DFT results

compound	symmetry	theory	result
Sc5S2 (11-1)	#15	r2SCAN+rVV10	γ_surf 1.31 J m⁻²
MgSeO4	#63	r2SCAN	conduction-band effective mass 0.55 m0